- a free-standing (10-10) film of 7 cation layers cut from α (corundum, R-3c) Ga2O3, indexed on a 5.0 × 5.0 × 13.4 Å cell, bare: r2SCAN+rVV10 (remark: not checked against measurements) surface excess stress parallel to the cell edge of length 4.99 Å (positive values indicate tension) 1.62 N/m, surface stress ⊥ 4.99 Å cell edge (+ tensile, − compressive) 1.34 N/m, surface shear stress magnitude along the 4.99 Å cell vector 0.00 N/m